DFT results

AuTa, thin film exposing the (101) face, about 12 Å thick ({111} on the underlying cubic axes), with V for the outermost Ta by HSE06 hybrid DFT → net moment 0.7 μB/atom
PbPo (Fm-3m), (001) surface, 6.6 Å film by r2SCAN meta-GGA → surface energy 0.1 J/m2
GaPd₂La (112̄0) surface (R3̄m, #166), 4.4 Å film by r2SCAN meta-GGA → density of states within about 0.2 eV of the Fermi level 0.389 states/eV per atom
scheelite-type MoSrO₄, Gd-on-Mo substitution (Gd(Mo)), 1 in 4 by DFT (PBEsol) → net spin moment of the cell 4 μB, largest spin moment on one atom 6.592 μB
Mn₂Ti₇ (C2/m, #12) by SevenNet-0 (machine-learned potential) → energy of formation -0.1 eV/atom
Lu2TiO5 (Cmcm), (001) surface, 15.4 Å film by HSE06 hybrid DFT → mean distance to the nearest neighbour 1.999 Å, distance between the film's outermost nuclei 13.77 Å, shortest distance between two atoms 1.772 Å
Y₅N (112̄0) surface (R3̄m, #166), 3.5 Å film by HSEsol → work function 2.9 eV
L12 Co₃V, Ge-on-Co substitution (Ge(Co)), 1 in 24 by DFT (PBEsol) → substitution energy -0.4 eV
Te₄O₉ (R3̄, #148), Ge-on-Te substitution (Ge(Te)) (6-fold site), 1 in 8 by r2SCAN+rVV10 → net spin moment of the cell 2 μB, largest spin moment on one atom 0.162 μB
Pd4Au4Ag (I4/mmm) by DFT (PBEsol) → bulk modulus 181 GPa
Al6AsSb5 (C2), (100) surface, 12.9 Å film by TPSS (remark: doubtful: it includes the strain energy of another functional's geometry) → surface energy 0.5 J/m2
Co₅Si (1 1 0) surface (P4/mmm, #123), 9.1 Å film by r2SCAN meta-GGA → density of states within about 0.2 eV of the Fermi level 0.639 states/eV per atom, spin polarisation near the Fermi level -53.16 %, largest spin moment on one atom 2.063 μB
V₂Ti₄C₃N₃ (P3m1, #156) by r2SCAN meta-GGA → density of states within about 0.4 eV of the Fermi level 0.439 states/eV per atom
Ti₃WC₄ (I4/mmm, #139) by PET-OMat-S (machine-learned potential) → energy of formation -0.7 eV/atom
Fe₄ZrSi₂ (1 0 0) surface (P4₂/mnm, #136), 10.3 Å film by HSE06 hybrid DFT → density of states within about 0.2 eV of the Fermi level 0.353 states/eV per atom, spin polarisation near the Fermi level -8.22 %, largest spin moment on one atom 3.100 μB
BiCsO₂ (C2/c, #15), Pb-on-Bi substitution (Pb(Bi)), 1 in 8 by HSE06 hybrid DFT → substitution energy 1.5 eV
VPt4Pd2 (C2/m), (001) surface, 12.2 Å film by HSE06 hybrid DFT (remark: doubtful: it includes the strain energy of another functional's geometry) → surface energy 2.0 J/m2
SnInAu₂Cd₂ (P4̄m2, #115) by PET-OMat-S (machine-learned potential) → energy of mixing from CdAuSn and CdAuIn in the F-43m structure 2.259 meV/atom
Hf₅ScSi₄ (P4/m, #83), neutral Hf vacancy (V(Hf)) (6-fold site), 40-atom cell, from the pure elements by SevenNet-l3i5 (machine-learned potential) → defect formation energy 3.3 eV
ordered CdS₀.₇₅Se₀.₂₅ (0 1 0) surface (Pmn2₁, #31), 14.4 Å film by DFT (PBEsol) → ionization energy 5.8 eV
NbTa₄CN₄ (P3m1, #156), neutral antisite Ta on the Nb sublattice (Ta(Nb)), 40-atom cell, from the pure elements by HSE06 hybrid DFT (remark: doubtful: it includes the strain energy of another functional's geometry) → defect formation energy 0.0 eV
BeNaSb (112̄0) surface (P6₃/mmc, #194), 8.3 Å film by HSE06 hybrid DFT → electron affinity 3.1 eV
Cd3SSe2 (Cc), (010) surface, 12.7 Å film by HSE06 hybrid DFT → surface energy 0.4 J/m2
Fe₃V₂Si (P6₃/mmc, #194), Nb-on-vanadium substitution (Nb(V)), 1 in 12 by r2SCAN meta-GGA (remark: doubtful: the cells may be in different spin or electronic states, so their differences needn't come from the stated change) → spin polarisation near the Fermi level 35.25 %, net spin moment of the cell 35.36 μB, largest spin moment on one atom 2.065 μB
Ti₂FeO₅ (Cmcm, #63), neutral O vacancy (V(O)) (next to 2 Fe and 2 Ti), 48-atom cell by DFT (PBEsol) → net spin moment of the cell 22 μB, largest spin moment on one atom 3.359 μB
CuPt₂ (P6₃/mmc, #194) by HSE06 hybrid DFT → density of states within about 0.2 eV of the Fermi level 0.616 states/eV per atom
ordered MoSe₁.₅Te₀.₅ (Pm, #6), neutral antisite Se on the Te sublattice (Se(Te)), 24-atom cell, from the pure elements by rVV10 → defect formation energy -0.3 eV
InScS₂ (R3̄m, #166) by DFT (PBEsol) (remark: doubtful: the gap is so narrow that the bands may be inverted) → hole mass (harmonic mean over directions) 0.248 m_e
Al₆PtPd₇La₂ (Pm, #6) by DFT (PBEsol) → density of states within about 0.4 eV of the Fermi level 0.481 states/eV per atom, energy of mixing from LaPt4Al3 and LaPd4Al3 in the R-3m structure 8.377 meV/atom
Al₂CoIr (P4/mmm, #123) by DFT (PBEsol) → volume 12 Å³/atom
OsTe2 (Pnnm), (100) surface, 21.1 Å film by MS-PBEl → theoretical band gap 0.0 eV
RaAgPoF (P4/nmm), (100) surface, 7.0 Å film by DFT (PBEsol) → electron affinity 2.5 eV